With r²SCAN+U, we obtain for Li2FeO3 (space group P21/c) a volume of 8 Å³ per atom.
Calculations on trigonal Sn2MoTe5 (space group P-3m1) with r²SCAN+rVV10 yield a volume of 30 Å³ per atom.